First-principles data

RPBE ΔSCF on r2SCAN+rVV10 geometries gives a surface Cu atom (bonded to 9 Cu, and to I of the adsorbate; level with the adsorbate-free surface's top heavy atom; one of 5 alike) beside intact adsorbed HfI4 on pristine Cu(111) (coverage 1.14 per nm²) (remark: its lab check passed, but had no case like this) a binding energy of the Cu 2p3/2 photoemission line (zero at the Fermi level, calibrated using one measured line) of 932.68 eV and a binding energy offset of the copper 2p3/2 photoemission peak from the substrate's own peak of -0.13 eV.